Simulation summary

reaction Al(N(CH3)2)2(Me-amd)* → Al(N(CH3)2)(Me-amd)* + N(CH3)2* on Al/Cu-terminated η2-CuAl(001) (axes b < c < a), Me-amd: N,N'-dimethylacetamidinate by harmonic transition-state theory on RPBE//rev-vdW-DF2 (remark: the barrier may be too low, as DFT didn't follow the whole path) → log10 of the rate constant of the forward reaction in s⁻¹ at 200 °C 4.9, log10 of the rate constant of the forward reaction in s⁻¹ at 300 °C 6.4, log10 of the rate constant of the forward reaction in s⁻¹ at 400 °C 7.5, log₁₀(k_−1/s⁻¹), reverse step, per site with θ = 1 for each reacting adsorbate, T = 300 °C 4.8, common logarithm of the reaction probability per molecule striking the surface from the gas at 300 °C -9.6
polar orthorhombic HfO2 (Pca21), H_i–C_O pair, charge +1, at a 3-fold site of O, C1 symmetry, local vibrational mode: the 2nd highest of 4, a bend or wag of H across its bond to C by HSE06 at r²SCAN's lattice → harmonic wavenumber 1260 cm-1
Si36O75H6 model of amorphous SiO2 with a 1:6 OH-to-Si ratio, reaction Si-OH + CH3OH → Si-OCH3 + H2O of one molecule with one Si-OH bond, attack at Si with 4 O nearest neighbors, breaking a typical 1.61 Å bond to O, which has 1 H and 1 Si as neighbors and a bond angle of 122° by r²SCAN+rVV10 (remark: the glass is a bond-switching model) → zero-point shift in the energy of the molecular precursor state at the bond (free gas and empty glass as reference) 0.10 eV, ΔE_ZPE for the reaction of the free gas with the empty glass, with the by-product removed to the gas phase -0.01 eV
adsorbed H atom on the mixed Ni–Si termination of NiSi(111) in the presence of preadsorbed I (5.2 atoms nm⁻²), surface cell area 1.16 nm² by rev-vdW-DF2 → net charge of the adsorbed species by Bader analysis -0.62 e, ΔΦ_ads 0.00 eV, highest unscaled harmonic adsorbate frequency ω_max 2031 cm-1
isolated Sb_ad on H:Si(100)-(2×1) (one Si–H bond per dimer atom) by GGA-PBEsol (remark: the same calculation in r2SCAN+rVV10 missed its lab check on barriers) → adatom migration barrier for hopping in the most favourable direction 1.534 eV, hopping diffusion barrier along the second easiest direction 1.608 eV
low-cristobalite SiO2(101) with 4.9 single silanol groups per square nanometre, reaction O-MoCl4* + H2O2 → O-MoCl3(OOH)* + HCl (co-reactant's ligand exchange; following O-H* + MoCl5 → O-MoCl4* + HCl; the grafted Mo is bonded to one O of the surface), 1.63 nm² surface cell by RPBE//r²SCAN+rVV10 (remark: r2SCAN+rVV10 missed its lab check on barriers; a lower path may exist; other bonds change too; the saddle may be that of another motion) → energy barrier of the reverse surface reaction, from adsorbed products 0.16 eV, E_a,overall incl. desorption (largest energy increase from any state to a later one) 0.72 eV
the reaction Ru(C6H6)(chd)* → Ru(chd)* + C6H6* on Al-terminated RuAl(100) precovered with 1.2 chd per nm², 1.61 nm² cell, chd: 1,3-cyclohexadiene by harmonic transition-state theory on r²SCAN+rVV10//rev-vdW-DF2 (remark: the same calculation in rev-vdW-DF2 missed its lab check on clean surfaces' barriers; DFT didn't follow the whole path; may be too fast, as any rise to the separated fragments isn't counted) → log10 of the rate constant of the forward reaction in s⁻¹ at 200 °C -4.2, log10 of the rate constant of the forward reaction in s⁻¹ at 300 °C -1.4, log10 of the rate constant of the forward reaction in s⁻¹ at 400 °C 0.5, log10 of the reactive sticking coefficient at 300 °C, neglecting site blocking by the layer -11.7
clean GaAs(110) slab, Cl atom (bonded to Ga of the surface) of reacted Cl2 (split into Cl (on As) and Cl (on Ga)), θ = 0.74 nm⁻² by HSE06 ΔSCF on r²SCAN+rVV10 geometries (remark: not checked against measurements; other products may be lower) → Cl 2p3/2 binding energy shift relative to Cl bonded to Cl in gas-phase Cl2 -5.06 eV
a-Ga-Zn-O (cation ratio Ga:Zn = 2:1), Zn atom (bonded to 4 O; 3.43 Å from the defect) at an O vacancy (charge 0; the missing O was bonded to 3 Ga; nearest metals Ga at 1.3 Å, Ga at 1.8 Å, Ga at 2.9 Å, Zn at 3.4 Å and Ga at 3.5 Å) by r²SCAN (remark: such values missed their lab check; a learned potential made the glass; includes a lasting rearrangement of the glass) → C_Q(⁶⁷Zn) 28.0 MHz, EFG asymmetry parameter η 0.84
wurtzite AlN (P63mc), point defect Zn_Al, q = 0, S = 1/2, approximately C_3v symmetry by HSE → total aluminum spin population 0.00 electrons, total nitrogen spin population 0.95 electrons, total zinc spin population 0.05 electrons
wurtzite Zn0.67Mg0.33O(0001) film sandwiched between Ni-terminated NiAl(001) electrodes under short-circuit conditions, film 8 cation planes thick, ordered alloy with zigzag chains of the rarer cation, CsCl-type NiAl electrodes strained to fit it, ideal sharp interfaces, uniformly polarized single domain, first plane at the interface the polarization points away from by r²SCAN+rVV10 (remark: not checked against measurements) → average Bader charge of the cations in cation plane 7 1.40 e, average Bader charge of the cations in cation plane 8 1.21 e
molybdenite (MoS2) (P63/mmc), P_S–Nb_Mo pair, 2H polytype, at the measured lattice, charge 0, atom: S with 2 Mo at 2.40 Å and 1 Nb at 2.45 Å, 2.5 Å from the defect by PBEsol ΔSCF on r²SCAN geometries (remark: such values missed their lab check, which had only other elements) → ΔBE(S 2p) vs. defect-free bulk -0.51 eV
the reaction HCOOH* → HCO* + OH* on Mo(110) precovered with 1.8 CH2CHCHCH2 per nm², 1.12 nm² cell by optB88-vdW//rev-vdW-DF2 (remark: the same calculation in rev-vdW-DF2 missed its lab check on clean surfaces' barriers; the layer has a lower arrangement that the search missed) → activation energy from the adsorbed reactant 0.17 eV, activation barrier for the back reaction starting from separately adsorbed products 1.64 eV, transition-state destabilization relative to the clean surface, both energies referenced to the gas (positive = less stable) -0.03 eV
amorphous In-Ga-Zn oxide (In:Ga:Zn = 1:1:2), In atom (with a share of the trapped electrons; neighbours O at 2.14, 2.20 and 2.21 Å; nearest metal Zn at 2.57 Å; 1.72 Å from the defect) at an O vacancy holding one H (charge -1; as H on metal; the missing O was bonded to 1 In, 1 Ga and 2 Zn; nearest metals In at 1.7 Å, Zn at 2.1 Å, Zn at 2.2 Å, Ga at 2.6 Å and Ga at 3.5 Å) by r²SCAN (remark: such values missed their lab check, which had only other elements; a learned potential made the glass; metals trap two of the electrons, and in HSE06 such forms are almost never as stable as charge +1) → QCC C_Q for In-115 -392 MHz, EFG asymmetry parameter η 0.60
a-Ga-Zn-O (cation ratio Ga:Zn = 1:1), O atom (neighbours Ga at 1.84 Å (which has 4 O), Ga at 1.85 Å (4 O), Ga at 2.01 Å (5 O)), pristine structure from quench run 4, 1 eV line broadening, absolute energy scale set by the measured peak of ZnO by LAK with a full core hole on r²SCAN geometries (remark: not checked against measurements; a learned potential made the glass) → O K-edge XANES peak height (absolute cross section, peak 1 of 3) 1.41 Mb, O K-edge absorption cross section at the 2nd of 3 peaks 0.81 Mb, maximum cross-section of the 3rd of 3 peaks in the O K-edge absorption spectrum 0.59 Mb
the reaction Ir(MeCp)(cod)* + O* → Ir(cyclo[CH2CH2CHCHCH2CHCHCH])(MeCp)* + OH* on Ir(100), cod: 1,5-cyclooctadiene by harmonic transition-state theory on RPBE//rev-vdW-DF2 (remark: an adsorbate's ring lies on the surface, and has nearly left its metal; close to its periodic image, so may depend on the cell's size) → log₁₀(k_−1/s⁻¹), reverse step, per site with θ = 1 for each reacting adsorbate, T = 300 °C -10.3